Calculated properties

At the GW (G0W0 from PBEsol) level, SnGe3Se4 (space group Pm) (-1% uniaxial strain along [100]) shows a theoretical minimum vertical band gap of 1.067 eV.
At the DFT-LDA level, zincblende AlAs shows a theoretical minimum vertical band gap of 1.929 eV. In the lab, it shows a smallest direct gap of 3.03 eV (zincblende, 300 K, excitonic gap, photoluminescence).